Simulation summary

compound	space group	method	configurational energy (Pm ordering taken as zero) [meV per atom]
Ba2Zn2Se3S	P1	DFT-HSE06	1.275
monoclinic In4N3P	No. 8	DFT-PBEsol	-0.999